Simulation summary

GW (G₀W₀@r2SCAN) predicts that PdGeS (No. 29) (start: r²SCAN) has a calculated band-gap energy of 0.6 eV.

HSE06 hybrid DFT predicts that Zn₂AgBO₄ (No. 121) has a calculated band-gap energy of 2.1 eV.

HSE06 hybrid DFT predicts that Li2Zr4O9 (P-3c1) has a calculated band-gap energy of 6.2 eV.

G0W0 with spin-orbit coupling predicts that Zn2Sn2Sb3P (C2) has a calculated band-gap energy of 0.4 eV.